Computed values

r²SCAN gives neutral antisite zinc on the gallium sublattice in Zn3Ga3Al (R-3) (28-atom supercell) an average outward relaxation of the first-neighbor shell around the defect of -0.049 Å and a maximum host-atom displacement of 0.125 Å. r²SCAN predicts that the (001) surface of HfNb2Ge (Cmcm) (8.1 Å film) has a theoretical E_g of 0.00 eV. MS2 gives SrCuAs (P-6m2) an electronic density of states near the Fermi level (within about 0.4 eV) of 0.234 states/eV per atom. HSE06 gives Re substituting for Mn (site 1 of 2) in ZnMnSiO5 (P-1) (1 in 4) (remark: not the ground state; doubtful: it includes the strain energy of another functional's geometry) a substitution energy of -0.13 eV. HSE06 gives K2BaCr2O8 (R-3m) a theoretical widest gap in the density of states around E_F of 4.482 eV and a theoretical energy gap between occupied and unoccupied states of 4.482 eV. AM05 gives Zn5CdSnO8 (Immm) an E_form of -1.35 eV atom⁻¹. GGA-PBEsol gives neutral interstitial gold in LaAuOS (Cmme) (32-atom supercell) a theoretical widest gap in the density of states around E_F of 0.567 eV and a theoretical energy gap between occupied and unoccupied states of 0.000 eV. MACE-MPA-0 (machine-learned potential) gives Co3PtCu3 (R3m) a Hill-averaged shear modulus G_H of 72.30 GPa, a VRH Young's modulus of 189.3 GPa, an elastic stiffness coefficient c11 of 307.1 GPa, an elastic stiffness coefficient c12 of 128.1 GPa, an elastic stiffness coefficient c13 of 86.47 GPa and an elastic stiffness coefficient c33 of 279.8 GPa. HSE12 predicts that a (100) slab of Cs2NbSeCl5 (I4mm) (d_slab = 14.6 Å) has an E_vac − E_CBM of 4.05 eV. HSE06 predicts that FePd3Ni2 (P2/m) (remark: doubtful: it relaxed to a cell whose proportions differ from the given one's by over 8%) has a volume per atom of 13.7 Å^3/atom. r²SCAN predicts that a neutral rhodium vacancy (site 2 of 4) in Mg3LaRh8 (Cm) (36-atom supercell) has an electronic density of states near the Fermi level (within about 0.4 eV) of 0.824 states/eV per atom. HISS gives a (311) slab of gold (Im-3m) (d_slab = 3.4 Å) an electronic density of states near the Fermi level (within about 0.2 eV) of 0.308 states/eV per atom. TASK gives platinum on the calcium site in calcium metagermanate perovskite (Pnma) (site fraction 1/8) a theoretical widest gap in the density of states around E_F of 1.812 eV and a theoretical energy gap between occupied and unoccupied states of 1.812 eV. r²SCAN predicts that a (100) slab of MgGa (Cmcm) (d_slab = 9.8 Å) has a work function φ of 3.96 eV. r²SCAN predicts that neutral interstitial barium in Ba6SSe3Te2 (C2/m) (36-atom simulation cell, with respect to the elemental phases) has a defect formation enthalpy ΔH_f of 2.53 eV. r²SCAN predicts that a (001) slab of Ti2Ni (I4/mmm) (d_slab = 14.4 Å) has a work function φ of 3.95 eV.